When TiW7Se8S8 (space group P3m1) is calculated with r²SCAN+D4, the bulk modulus is 53 GPa.
When C₈P₄N₁₂S₈ (space group P1̄) is calculated with r²SCAN+rVV10, the bulk modulus is 10 GPa.
We ran r²SCAN on Nb₃BiO₁₀ (space group P1̄) and found that its bulk modulus is 113 GPa.
When Pt₉Cr₂Mg (space group Cmmm) is calculated with r²SCAN, the bulk modulus is 228 GPa.
When Zn5In2Sn5N12 (space group Pc) is calculated with r²SCAN+rVV10, the bulk modulus is 153 GPa.
When chalcopyrite AlGaP₂ is calculated with r²SCAN+rVV10, the bulk modulus is 91 GPa.
We ran r²SCAN on Sc₃BaO₅ (space group Cmcm) and found that its bulk modulus is 152 GPa.
When Pt₂Ni₃Co (space group C2/m) is calculated with r²SCAN, the bulk modulus is 220 GPa.
When NaAg3Ru2(SO4)6 (space group P-1) is calculated with r²SCAN+U, the bulk modulus is 45 GPa.
When LaZrN2 (space group R-3m) is calculated with r²SCAN, the bulk modulus is 189 GPa.
When Ba₃NTe (space group P6₃/mmc) is calculated with r²SCAN, the bulk modulus is 27 GPa.
When GaAsO₃ (space group P6₃22) is calculated with r²SCAN+rVV10, the bulk modulus is 53 GPa.
We ran r²SCAN on AlMn₉ (space group P2₁) and found that its bulk modulus is 73 GPa.
When Hf3GaC2 (space group P63/mmc) is calculated with r²SCAN, the bulk modulus is 168 GPa.
When La₄NaAs₂Te₃ (space group R3̄m) is calculated with r²SCAN, the bulk modulus is 45 GPa.
When AlInRhZr₇ (space group P4/mmm) is calculated with GGA-PBEsol, the bulk modulus is 114 GPa.
We ran r²SCAN on Pd5AgAu3In (space group P4/mmm) and found that its bulk modulus is 154 GPa.
When AlCo₂Ho₂ (space group Immm) is calculated with r²SCAN, the bulk modulus is 89 GPa.
We ran GGA-PBEsol on HgTa₂C (space group P3̄m1) and found that its bulk modulus is 192 GPa.
When Hf₈C₂O (space group C2/m) is calculated with r²SCAN, the bulk modulus is 154 GPa.
When VMg₁₀O₁₂ (space group C2) is calculated with r²SCAN+U, the bulk modulus is 154 GPa.
When MnNiZnO₄ (space group P4₁22) is calculated with r²SCAN+U, the bulk modulus is 190 GPa.
When Co2Ga4O9 (space group C2/m) is calculated with r²SCAN, the bulk modulus is 191 GPa.
We ran r²SCAN on Ti2CuHg (space group P4/nmm) and found that its bulk modulus is 123 GPa.